First-principles data

crystal; system; theory; remark; result
a free-standing (101) film of 8 cation layers cut from polar orthorhombic (Pca21) HfO2; polar axis c, with 1 × (O replaced by N on the positive face and H⁺ added on the negative face) per 36 Å² cell; one-shot HSE06 on r²SCAN+rVV10 orbitals and geometries; "not checked against measurements; the bare film is only metastable"; energy change relative to the clean slab per surface charge pair added, with NH₃ uptake and H₂O release (negative if favourable) -0.055 eV
unsupported (101) nanosheet comprising 8 cationic layers of orthorhombic Pca21-ZrO₂; [001] polar axis, added O coverage of 3 per 37 Å² on each face, bound as peroxide; r²SCAN on r²SCAN+rVV10 geometries; "not checked against measurements; includes the effect of the field from its faces' net charge; the bare film is only metastable"; adsorption energy per O atom as peroxide, relative to the bare film and O₂ (negative if favorable) 0.253 eV
unsupported (101) nanosheet comprising 8 cationic layers of orthorhombic Pca21-Hf₀.₅Zr₀.₅O₂; polar axis c, Hf and Zr in alternate planes, with 1 × (O replaced by N on the positive face and H⁺ added on the negative face) per 37 Å² cell; r²SCAN+rVV10; "not checked against measurements; the bare film is only metastable"; energy change relative to the clean slab per surface charge pair added, with NH₃ uptake and H₂O release (negative if favourable) 0.192 eV